Calculated properties

| Compound | Method | Result |
|---|---|---|
| Re(10-10)/PtAs2(100) stack | r2SCAN+rVV10 | minimum interfacial distance 2.47 Å; interfacial dipole -0.343 eV |
| trigonal SiO2(10-10)/Au2O3(010) heterojunction | r2SCAN+rVV10 with HSE06 band edges | valence band offset Ev(film) − Ev(substrate) -1.28 eV; conduction band offset Ec(film) − Ec(substrate) 4.09 eV |